Crystal  System  Method  Remark  Result
Al(CH3CH(CH2)CH3)Cl2 adsorbed on Al/Co-terminated CoAl(110)  -  rev-vdW-DF2  some starts fell apart, so it may be short-lived  ΔZPVE on adsorption -0.06 eV; net atoms-in-molecules (AIM) charge of the adsorbate -0.08 e; adsorption-induced work function change at a coverage of one adsorbate per 0.91 nm² 0.02 eV; highest harmonic vibrational frequency of the adsorbate 2995 cm-1
C₆H₆* on Mo(111)  -  rev-vdW-DF2  -  ΔZPVE on adsorption -0.14 eV; net atoms-in-molecules (AIM) charge of the adsorbate -1.13 e; adsorption-induced work function change at a coverage of one adsorbate per 1.2 nm² -0.43 eV; highest harmonic vibrational frequency of the adsorbate 3011 cm-1
CH3CH2CH2CH3 adsorbed on N/Ti-terminated TiN(100)  -  rev-vdW-DF2  -  ΔZPVE on adsorption 0 eV; net atoms-in-molecules (AIM) charge of the adsorbate -0.06 e; adsorption-induced work function change at a coverage of one adsorbate per 1.07 nm² -0.25 eV; highest harmonic vibrational frequency of the adsorbate 3007 cm-1
NH₃ on the Ru/Si-terminated CsCl-type RuSi(110) surface  -  rev-vdW-DF2  -  ΔZPVE on adsorption 0.11 eV; net atoms-in-molecules (AIM) charge of the adsorbate 0.14 e; adsorption-induced work function change at a coverage of one adsorbate per 0.97 nm² -0.95 eV; highest harmonic vibrational frequency of the adsorbate 3447 cm-1
AlF₂I on Al-terminated Al₃Ti(110)  -  rev-vdW-DF2  -  ΔZPVE on adsorption 0.01 eV; net atoms-in-molecules (AIM) charge of the adsorbate -1.20 e; adsorption-induced work function change at a coverage of one adsorbate per 1.4 nm² 0.47 eV; highest harmonic vibrational frequency of the adsorbate 483 cm-1
SiH₃Br on Si-terminated hexagonal MoSi₂(101̄1)  -  rev-vdW-DF2  -  ΔZPVE on adsorption 0.02 eV; net atoms-in-molecules (AIM) charge of the adsorbate 0.01 e; adsorption-induced work function change at a coverage of one adsorbate per 1.07 nm² -0.29 eV; highest harmonic vibrational frequency of the adsorbate 2202 cm-1
Ni(PF3)4 adsorbed on Ni/Si-terminated NiSi(010) (axes b < a < c)  -  rev-vdW-DF2  the surface itself rearranges  ΔZPVE on adsorption 0.01 eV; net atoms-in-molecules (AIM) charge of the adsorbate -0.12 e; adsorption-induced work function change at a coverage of one adsorbate per 1.73 nm² -0.19 eV; highest harmonic vibrational frequency of the adsorbate 894 cm-1
AlHCl₂ on Al-terminated Al₃Ta(110)  -  rev-vdW-DF2  -  ΔZPVE on adsorption 0.03 eV; net atoms-in-molecules (AIM) charge of the adsorbate -0.97 e; adsorption-induced work function change at a coverage of one adsorbate per 1.4 nm² 0.33 eV; highest harmonic vibrational frequency of the adsorbate 1271 cm-1
SiF₂ on Si-terminated NiSi₂(111)  -  rev-vdW-DF2  -  ΔZPVE on adsorption 0.06 eV; net atoms-in-molecules (AIM) charge of the adsorbate -0.07 e; adsorption-induced work function change at a coverage of one adsorbate per 1.15 nm² 0.46 eV; highest harmonic vibrational frequency of the adsorbate 840 cm-1
SiCl₃OCH(CH₃)₂ adsorbate on the Si/Ti-terminated Ti₅Si₃(0001) facet  -  rev-vdW-DF2  the program warned about an electronic state; some starts fell apart, so it may be short-lived  ΔZPVE on adsorption -0.02 eV; net atoms-in-molecules (AIM) charge of the adsorbate -1.25 e; adsorption-induced work function change at a coverage of one adsorbate per 1.44 nm² -0.01 eV; highest harmonic vibrational frequency of the adsorbate 3019 cm-1
AlCp adsorbed on Al-terminated RuAl(100)  -  rev-vdW-DF2  -  ΔZPVE on adsorption 0.02 eV; net atoms-in-molecules (AIM) charge of the adsorbate -0.13 e; adsorption-induced work function change at a coverage of one adsorbate per 1.07 nm² -0.48 eV; highest harmonic vibrational frequency of the adsorbate 3153 cm-1
SiCl3N(C(CH3)(NCH3))(CH3) adsorbed on Si-terminated IrSi(011) (axes b < a < c)  -  rev-vdW-DF2  a lower, chelated state may have been missed  ΔZPVE on adsorption 0.05 eV; net atoms-in-molecules (AIM) charge of the adsorbate -0.09 e; adsorption-induced work function change at a coverage of one adsorbate per 1.57 nm² -1.09 eV; highest harmonic vibrational frequency of the adsorbate 3077 cm-1
adsorbed cyclo[CH(SiI₃)CHCHCHCH] on the Si-terminated Mo₃Si(110) surface  -  rev-vdW-DF2  -  ΔZPVE on adsorption 0 eV; net atoms-in-molecules (AIM) charge of the adsorbate -0.51 e; adsorption-induced work function change at a coverage of one adsorbate per 1.35 nm² -0.28 eV; highest harmonic vibrational frequency of the adsorbate 3138 cm-1
PtF₂ adsorbed on Si-terminated PtSi(011) (axes b < a < c)  -  rev-vdW-DF2  some starts fell apart, so it may be short-lived  ΔZPVE on adsorption 0 eV; net atoms-in-molecules (AIM) charge of the adsorbate -1.18 e; adsorption-induced work function change at a coverage of one adsorbate per 1.58 nm² 0.46 eV; highest harmonic vibrational frequency of the adsorbate 536 cm-1
HCHO adsorbate on the Hf/N-terminated HfN(100) facet  -  rev-vdW-DF2  the program warned about an electronic state  ΔZPVE on adsorption 0.06 eV; net atoms-in-molecules (AIM) charge of the adsorbate -1.16 e; adsorption-induced work function change at a coverage of one adsorbate per 1.03 nm² 0.51 eV; highest harmonic vibrational frequency of the adsorbate 2868 cm-1
Si-terminated TiSi(210) slab with HI adsorbed (bulk axes b < c < a)  -  rev-vdW-DF2  -  ΔZPVE on adsorption 0.04 eV; net atoms-in-molecules (AIM) charge of the adsorbate -0.04 e; adsorption-induced work function change at a coverage of one adsorbate per 0.97 nm² -0.41 eV; highest harmonic vibrational frequency of the adsorbate 1958 cm-1
CH₃I adsorbate on the Al/Sc-terminated Al₃Sc(111) facet  -  rev-vdW-DF2  -  ΔZPVE on adsorption 0.01 eV; net atoms-in-molecules (AIM) charge of the adsorbate -0.10 e; adsorption-induced work function change at a coverage of one adsorbate per 1.16 nm² -0.46 eV; highest harmonic vibrational frequency of the adsorbate 3103 cm-1
H₂* on Ni(111)  -  rev-vdW-DF2  -  ΔZPVE on adsorption 0.09 eV; net atoms-in-molecules (AIM) charge of the adsorbate -0.02 e; adsorption-induced work function change at a coverage of one adsorbate per 0.85 nm² -0.26 eV; highest harmonic vibrational frequency of the adsorbate 2626 cm-1
cyclo[CH(SiH3)CHCHCHCH] adsorbed on Sc/Si-terminated ScSi(010) (axes c < a < b)  -  rev-vdW-DF2  the program warned about an electronic state  ΔZPVE on adsorption -0.07 eV; net atoms-in-molecules (AIM) charge of the adsorbate -1.17 e; adsorption-induced work function change at a coverage of one adsorbate per 1.16 nm² 0.38 eV; highest harmonic vibrational frequency of the adsorbate 3119 cm-1
Ti(N(CH3)2)3Cp adsorbed on Si-terminated C49-TiSi2(021) (axes a < c < b)  -  rev-vdW-DF2  -  ΔZPVE on adsorption 0.1 eV; net atoms-in-molecules (AIM) charge of the adsorbate -0.06 e; adsorption-induced work function change at a coverage of one adsorbate per 1.9 nm² -1.35 eV; highest harmonic vibrational frequency of the adsorbate 3149 cm-1
HI* on Rh(111)  -  rev-vdW-DF2  some starts fell apart, so it may be short-lived  ΔZPVE on adsorption 0.03 eV; net atoms-in-molecules (AIM) charge of the adsorbate 0.19 e; adsorption-induced work function change at a coverage of one adsorbate per 1.01 nm² -0.68 eV; highest harmonic vibrational frequency of the adsorbate 1973 cm-1
Cu(hfac)(vtms) adsorbed on Al-terminated θ-CuAl2(001)  hfac: hexafluoroacetylacetonate, vtms: vinyltrimethylsilane, SiC5H12  rev-vdW-DF2  -  ΔZPVE on adsorption -0.05 eV; net atoms-in-molecules (AIM) charge of the adsorbate -2.38 e; adsorption-induced work function change at a coverage of one adsorbate per 1.83 nm² 0.18 eV; highest harmonic vibrational frequency of the adsorbate 3091 cm-1
Rh(Me-amd)(CO)2 adsorbed on Si-terminated MnP-type RhSi(011) (axes b < a < c)  Me-amd: N,N'-dimethylacetamidinate  rev-vdW-DF2  some starts fell apart, so it may be short-lived  ΔZPVE on adsorption 0.03 eV; net atoms-in-molecules (AIM) charge of the adsorbate -0.84 e; adsorption-induced work function change at a coverage of one adsorbate per 1.58 nm² -0.54 eV; highest harmonic vibrational frequency of the adsorbate 3077 cm-1
cyclo[CH(CH₂CH₃)CH₂CH₂CH₂CH₂] adsorbate on the Ni-terminated δ-Ni₂Si(100) facet (axes b < a < c)  -  rev-vdW-DF2  -  ΔZPVE on adsorption -0.06 eV; net atoms-in-molecules (AIM) charge of the adsorbate 0.02 e; adsorption-induced work function change at a coverage of one adsorbate per 1.05 nm² -0.74 eV; highest harmonic vibrational frequency of the adsorbate 3021 cm-1